Calculated properties

TiB2 [P6/mmm], Rh on B's site
functional: DFT (r2SCAN)
Bader charge of Rh: -1.42 e
magnetic moment of Rh: 0 μB
relaxation volume: 16.2 Å³
shortest Rh-B distance: 1.96 Å
shortest Rh-Ti distance: 2.48 Å

pristine Si(100) in the p(2×2) asymmetric-dimer structure, band of the skeletal bend at CH bonded to two C and Hf (the lower in wavenumber of 2 such; 2 modes per cell) at the reacting site after the step HfCp(NMe2)3 → Hf(C5H5)(NMe2)2* + NMe2*, 1.2 nm² cell
functional: r2SCAN+rVV10
remark: not checked against measurements; the product may have lower forms
infrared intensity (per cell, field normal to the surface): 0.0 km/mol

hydroxylated cubic bixbyite Y2O3(111) at a bridging OH coverage of 3.1 per nm², band of the bend of OH bonded to three Y (the higher in wavenumber of 2 such; 2 modes per cell) at the reacting site before the step O-H* + MoO2Cl2 → O-MoO2Cl* + HCl, 1.9 nm² cell
functional: r2SCAN+rVV10
remark: such values missed their lab check in r2SCAN+rVV10
harmonic wavenumber of the band's lowest mode: 555 cm-1
harmonic wavenumber of the band's highest mode: 580 cm-1

InGaZnO4 (R3m) with Sb on 25% of the Ga sites (3.1×10²¹ cm⁻³), crystal with Ga and Zn in separate layers, periodic array of neutral dopants, at the undoped r2SCAN lattice, site symmetry m, no spin-orbit coupling
functional: DFT (r2SCAN)
remark: not checked against measurements
calculated mean energy of the impurity band in the gap (above the valence band edge): 0.17 eV
calculated bottom of the impurity band in the gap (above the valence band edge): 0.03 eV
calculated top of the impurity band in the gap (above the valence band edge): 0.24 eV
filling of the impurity band in the gap: 100 %
share on Sb of the impurity band in the gap: 24 %
share on Sb's neighbors of the impurity band in the gap: 44 %

α-cristobalite SiO2(101) with 4.9 single silanols per nm², band of the antisymmetric Hf-Cl stretch of Cl bonded to Hf (one mode per cell) at the reacting site after the step Zr-O-H* + HfCl4 → Zr-O-HfCl3* + HCl (earlier: ZrCl4 binds at O-H and loses Cl as HCl, then H2O replaces the grafted group's Cl with OH, releasing HCl (three times)), 1.6 nm² cell
functional: DFT-PBEsol
remark: not checked against measurements; the product may have lower forms; less sure, as it couples to atoms that were held; rough, from few k-points
infrared intensity (per cell, summed over both in-plane directions): 91 km/mol

(0001)-oriented AlN with three-quarters of a monolayer of fluorine atoms, referenced to the topmost aluminum layer, Ga atom (bonded to 3 C, and to F of the surface) of intact adsorbed GaMe3, coverage 1.00 per nm²
functional: HSE06 ΔSCF on r2SCAN+rVV10 geometries
remark: not checked against measurements; the slab has an unscreened polarization field; at best metastable, as a reacted form is lower; a bond of the surface opens
core-level Ga 2p3/2 binding-energy shift (relative to Ga bonded to 3 C in gaseous GaMe3): 0.66 eV

amorphous InGaZnO4 surface at a coverage of 6.9 OH per nm², N atom (in C4H12N2Sn; bonded to 2 C and Sn; one of 2 alike) of the adsorbed product of the step O-H* + O-Sn(NMe2)3* → (O)2Sn(NMe2)2* + HNMe2 (earlier: Sn(NMe2)4 binds at O-H and loses NMe2 as HNMe2), coverage 0.86 per nm²
functional: r2SCAN on r2SCAN+rVV10 geometries
remark: one small patch, and a learned potential made the glass; the surface is metastable, as it has a lower form; the product may have lower forms
Bader charge of N (ground state): -1.28 e
Bader charge of N (with the core hole, counting its charge): -1.18 e
adsorbate's gain of Bader electrons with the core hole (which overstates the charge transfer): 0.20
range of the initial-state N 1s shifts over the like atoms (highest less lowest): 0.27 eV

atomic C on the ferromagnetic Co(0001) surface, 2.1 C atoms/nm², most stable site
functional: rev-vdW-DF2
largest displacement of a host atom: 0.08 Å
strain energy of the host lattice: 0.11 eV

alpha-alumina, Hg_Al center, charge +2, spin 1/2, about C1 symmetry
functional: PBEsol on HSE06 geometries
net spin on all the Al atoms: 0.00 electrons
net spin on all the Hg atoms: 0.18 electrons
net spin on all the O atoms: 0.82 electrons

Ni (nickel) [Fm-3m], unsupported 0.69-nm-thick nanosheet with (100) faces, made, 4 atomic layers
functional: RPBE on rescaled PBEsol geometries
largest atomic magnetic moment: 0.73 μB
lowest atomic magnetic moment (negative if opposed to the largest): 0.68 μB
net sum of the atomic magnetic moments (per 4-atom cell): 2.82 μB

slab model of the orthorhombic Pca21 HfO2 (100) surface (free-standing, 6 cation layers), polar axis c, with 2 HCl taken up on each face per 25 Å² cell
functional: HSE06 on r2SCAN+rVV10 geometries
remark: not checked against measurements; the bare film is only metastable
energy change from the bare film (per HCl taken up, negative if favorable): -1.139 eV

interstitial H near the interface of Al2O3 on In-terminated InP(001), 4.4 Å into the amorphous Al2O3 from interface 1, the upper cation-terminated (001) face of InP against Al2O3, bonded to 1 O at charge +1, bonded to 2 Al at charge -1
functional: hybrid DFT (HSE06)
remark: one site in one model; shallow levels aren't counted; its depth differs with its charge
stable charge across the gap of InP: 1 e